Simulation summary

Q: What does r2SCAN give for Fe$_{32}$AsS$_{31}$ (P4mm)?
A: The total magnetic moment per atom is 0.02 μB/atom.

Q: What does r2SCAN give for SrScO$_{2}$ (C2/m)?
A: The site magnetic moment (max.) is 0.09 Bohr magnetons, the J$_{s}$ is 0.00 T and the absolute value of the spin polarization at E$_{F}$ is 34 %.